Simulation summary

crystal  space group  case  theory  result
cubic silicon  Fd-3m, No. 227  PKA on the Si sublattice, E_PKA = 11.9 eV, one run, T = 0 K, 144 atoms, CN = 4 (Si), initial velocity along [0.69 1 -0.38], 54° off the PKA→bonded neighbor vector, impact parameter b = 1.2 Å to Si 4.3 Å ahead  r2SCAN molecular dynamics  E_kin of the PKA at 36.32 fs 3.27 eV; E_kin of the PKA at 57.32 fs 1.18 eV; E_kin of the PKA at 85.49 fs 0.22 eV
alumina  -  PKA on the Al sublattice, corundum phase, 190 atoms, 0 K, one run, recoil atom 6-fold coordinated by O, initial kinetic energy 88.7 eV, directed at ≈3° to [10-10] and 37° to the vector toward a coordinating atom, along a line passing 0.6 Å from the Al atom 2.7 Å in front  r2SCAN molecular dynamics  E_kin of the PKA at 36.94 fs 0.56 eV; E_kin of the PKA at 55.06 fs 1.31 eV; E_kin of the PKA at 80.71 fs 0.74 eV; E_kin of the PKA at 120.88 fs 0.57 eV; E_kin of the PKA at 183.01 fs 0.37 eV; E_kin of the PKA at 272.68 fs 0.11 eV
silica  -  PKA on the Si sublattice, alpha-quartz lattice, 180-atom simulation box at 0 K, single 29.7 eV recoil event along [-0.76 1 -0.24 0.7] from a site 4-fold coordinated by O, 9° off head-on with a bonded neighbor, O atom 1.6 Å along and 0.2 Å off the launch line  r2SCAN molecular dynamics  E_kin of the PKA at 37.07 fs 0.07 eV; E_kin of the PKA at 56.87 fs 0.01 eV; E_kin of the PKA at 82.84 fs 0.49 eV; E_kin of the PKA at 123.93 fs 0.87 eV; E_kin of the PKA at 185.37 fs 0.13 eV; E_kin of the PKA at 278.12 fs 0.10 eV
hexagonal silicon carbide  P63mc, No. 186  PKA on the C sublattice, 4H polytype, PKA on one of the inequivalent sites with 4 Si nearest neighbors, 192-atom supercell at 0 K, recoil along [-0.03 -0.97 1 0.8], 57° from the direction to a bonded neighbor, impact parameter 1.6 Å with the Si atom 4.1 Å ahead, single trajectory at a PKA energy of 22.6 eV  r2SCAN molecular dynamics  E_kin of the PKA at 272.11 fs 0.08 eV; E_kin of the PKA at 407.2 fs 0.09 eV